DFT results

Calculations on orthorhombic As4SeS2 (No. 62) with r2SCAN+rVV10 yield a theoretical density of 3.91 g/cm3, a formation energy ΔE_cp relative to the most competing phases of 20 meV/atom and a cohesive energy E_c of 3.12 eV per atom. Calculations on triclinic BiMg3Al5Te9 (No. 1) with hybrid DFT (HSE06) yield a theoretical E_g (direct) of 2.34 eV and a theoretical E_gap with SO coupling of 2.12 eV.